Simulation summary

Crystal & Case & Method & Remark & Areal density of contacts from the film's Zr to the electrode's Ta [per nm²] & Shortest length of contacts from the film's Zr to the electrode's Ta [Å] & Mean length of contacts from the film's Zr to the electrode's Ta [Å] & Areal density of contacts from the film's Hf to the electrode's Ta [per nm²] & Shortest length of contacts from the film's Hf to the electrode's Ta [Å] & Mean length of contacts from the film's Hf to the electrode's Ta [Å] \\
\hline
shorted metal-ferroelectric-metal structure of Pca2_1 Hf₀.₅Zr₀.₅O₂(001) with Ta-terminated TaN(111) as top and bottom electrodes & 8 cation planes thick, ordered alloy, rock-salt TaN strained to fit the film, abrupt single-domain model, polarization counted from cubic fluorite, with 1/2 F added for each outermost cation at its top interface, polarized away from the top interface, at the interface that the polarization points away from & r²SCAN+rVV10 & not checked against measurements; an electrode reconstructed; the film reconstructed here & 12.6 & 3.13 & 3.55 & 12.6 & 3.14 & 3.61 \\